r2SCAN with HSE06 band edges predicts that F on O's site in α-PbO2-type SnO2 (Pbcn) has an ε(1+/0) − E_v of 3.11 eV and an E_c − ε(1+/0) of 0.02 eV. DFT-HSE06 gives Co on Ge's site in Ge8Se7S (P-1) (site 2i at 0.33 0.73 0.63) an ε(0/1-) − E_v of 0.95 eV and an E_c − ε(0/1-) of 0.48 eV. DFT-HSE06 gives a Nb-for-Ti substitution in zirconium titanate (P2/c) (remark: further charges may be stable) an ε(1+/0) − E_v of 3.85 eV and an E_c − ε(1+/0) of 0.89 eV. DFT-r2SCAN predicts that the complex formed by a B-for-Si substitution and a Ga-for-Si substitution in α-quartz silica (remark: the host may rearrange around B_Si–Ga_Si(0)) has an ε(0/1-) − E_v of 0.94 eV. r2SCAN+rVV10 with HSE06 band edges predicts that interstitial Cd in cadmium selenide (P6_3mc) (remark: further charges may be stable) has an ε(2+/1+) − E_v of 1.49 eV, an E_c − ε(2+/1+) of 0.06 eV, an ε(1+/0) − E_v of 1.54 eV and an E_c − ε(1+/0) of 0.02 eV. DFT-HSE06 predicts that C on N's site next to Zn on Ga's site in wurtzite GaN (P63mc) has an ε(4+/1-) − E_v of 0.79 eV, an E_c − ε(4+/1-) of 2.40 eV, an ε(1-/2-) − E_v of 2.10 eV and an E_c − ε(1-/2-) of 1.09 eV. DFT-HSE06 gives Cr on Cd's site in Cd2SeS (P3m1) (site 1b at 1/3 2/3 0.48) an ε(1+/0) − E_v of 0.63 eV and an E_c − ε(1+/0) of 1.10 eV. r2SCAN+rVV10 with HSE06 band edges gives the Nb vacancy in Nb2PS10 (P2_12_12) (Wyck. 4c, x/a = 0.21, y/b = 0.75, z/c = 0.43) (remark: further charges may be stable) an ε(0/1-) − E_v of 0.76 eV, an E_c − ε(0/1-) of 1.60 eV, an ε(1-/2-) − E_v of 1.77 eV and an E_c − ε(1-/2-) of 0.59 eV.